DFT results

Formula	Space group	System	Theory	Remark	Vacuum work function [eV]
(110) Ca1 In2 Ni2 surface	C2/m	film 11.1 angstroms in thickness	r2SCAN+rVV10	-	4.21
V4CrMn	P4/mmm	(110) surface, 6.1 Å film	r²SCAN	-	4.82
(010) Al1 Pd1 Pt2 Ti3 Zn2 surface	Amm2	film 6.4 angstroms in thickness	r²SCAN	-	4.43
(010) As5 Sc6 Se1 surface	C2/m	film 17.2 angstroms in thickness	HSE06	-	3.84
(010) Mo1 Pt1 Ti3 surface	Cmcm	film 7.9 angstroms in thickness	HSE06	-	3.97
(100) Co2 Pd1 Ti2 surface	P4/mbm	film 6.7 angstroms in thickness	PBEsol	-	3.98
(100) As2 Ga1 Pd7 surface	I4/mmm	film 3.9 angstroms in thickness	PBEsol	-	4.84
Nb1 Pd2 Pt4	-	(110)-oriented film, ≈11-Å-thick layer, indices in the ordered crystal's lattice basis	r2SCAN-L	-	5.00
(001) Cr1 Ni1 P1 surface	Pnma	film 6.7 angstroms in thickness	HSE06	not the ground state; doubtful	4.32
(10-10) Al2 C1 Ga1 surface	P63/mmc	film 7.9 angstroms in thickness	PBEsol	doubtful	4.20
(100) C1 S3 Y4 surface	I4/mmm	film 13.4 angstroms in thickness	r2SCAN+D3(BJ)	-	2.28
S2 Sn1 Te2 Zr1	Pm	nanosheet, 5 layers thick	r2SCAN+D3(BJ)	doubtful	5.61
(110) F6 Fe1 Y1 surface	Fm-3m	film 8.7 angstroms in thickness	PBEsol	-	6.08
(100) Mg1 Sr1 Zn1 surface	P4/nmm	film 9.0 angstroms in thickness	r2SCAN+rVV10+SOC	-	2.92
(110) Au1 Mo1 Zr2 surface	P4/mmm	film 4.8 angstroms in thickness	PBEsol	-	4.02
(110) Hf5 Ni1 Ru4 surface	P4/mmm	film 9.0 angstroms in thickness	PBEsol	-	4.36
Ca4S3	R-3m	(10-11) surface, 3.4 Å film	HSE06	-	2.93
Mo1 Nb1 S4	-	Al on the Mo site (AlMo) in a sheet, in-plane strain εxx = εyy = +4%, 16.7% Al	rev-vdW-DF2	-	6.22
Ni5 Pt4	-	(100)-oriented film, approximately 8 Å thick, {110} in cubic notation, with cobalt replacing the outermost nickel	HSEsol	doubtful: the cells may be in different spin or electronic states, so their differences needn't come from the stated change	4.65
Ga1 Hf2 Nb1	-	(110)-oriented film, roughly 7 Å in thickness, outermost Ga sites occupied by In	LDA	-	4.76
(110) S5 Sc6 surface	C2/m	film 15.5 angstroms in thickness	HISS	-	2.91
(101) Mo5 Ta1 W4 surface	P4/mmm	film 9.3 angstroms in thickness	HSE06	-	3.81
(110) Ni1 Pd1 Sb1 surface	F-43m	film 8.3 angstroms in thickness	HSE06	-	4.84
Ag1 Au4 Sn1	-	(010)-oriented film, slab thickness of about 13 Å, indexed in the ordered cell, Au atoms nearest the surface replaced with Co	r²SCAN	doubtful	4.66
Ac1 O1 Sb1 Se2	P4/nmm	nanosheet, 2 layers thick	r2SCAN+rVV10	-	5.18
Sr2Pt2In	C2/c	(010) surface, 5.9 Å film	PBEsol	-	2.97
Pd8In	-	(110) film, about 12 Å thick ({100} on the underlying cubic axes), with Ni for the outermost Pd	PBEsol	-	4.76
YScSb	P4/nmm	(100) surface, 8.6 Å film	r2SCAN+SOC	-	3.52
(100) Ge1 Ir1 Mg1 surface	P4/nmm	film 6.1 angstroms in thickness	r²SCAN	-	4.38
Se4 Sn1 Zr1	-	nanosheet	r²SCAN	-	6.18
(010) Ga1 Ni1 Y1 surface	Pnma	film 4.2 angstroms in thickness	rev-vdW-DF2	-	3.12
(100) Cu2 Pr1 Sn2 surface	P4/nmm	film 6.6 angstroms in thickness	PBEsol	-	3.76